## Ge(110), with one H on each top Ge atom, after replacing 2.2 H per nm² by Br, reaction H(surface) + 1/2 Br2(g) → Br(surface) + 1/2 H2(g), 1.36 nm² cell
rev-vdW-DF2//r2SCAN+rVV10 results
remark: r2SCAN+rVV10 missed its lab check on metals
coverage-averaged reaction energy, 0 → this coverage: -1.36 eV